r2SCAN run on Li3SbO4 in P2/c finished: total magnetic moment per atom = 0.00 μB per atom
PBE run on Na2ZrCl6 in Pnnm finished: total magnetic moment per atom = 0.00 μB per atom
r2SCAN run on hexagonal ScAuIn in P6̄2m, no. 189 finished: total magnetic moment per atom = 0.00 μB per atom
r2SCAN run on hexagonal Gd₂ScH₃S₃ in P6̄2m, no. 189 finished: total magnetic moment per atom = 0.00 μB per atom
r2SCAN run on V4Zn5 in I4/mmm finished: total magnetic moment per atom = 0.00 μB per atom
r²SCAN+U run on rhombohedral AgNbF₆ in R3̄, no. 148 finished: total magnetic moment per atom = 0.00 μB per atom
r²SCANh run on MgTiN2 in R-3m finished: total magnetic moment per atom = 0.00 μB per atom
r2SCAN run on La5OsS3Cl in R3m finished: total magnetic moment per atom = 0.00 μB per atom